According to scalar-relativistic r²SCAN, an isolated pair of neutral Y and Tl atoms (lowest electronic state found, classical scattering by the repulsive part of the potential, Y striking Tl at rest, by laboratory energy) (remark: not checked against measurements) has a stopping cross section due to elastic nuclear collisions at 144 eV of 342 eV Å², a stopping cross section due to elastic nuclear collisions at 431 eV of 648 eV Å², a stopping cross section due to elastic nuclear collisions at 1435 eV of 1230 eV Å² and a stopping cross section due to elastic nuclear collisions at 4305 eV of 2040 eV Å².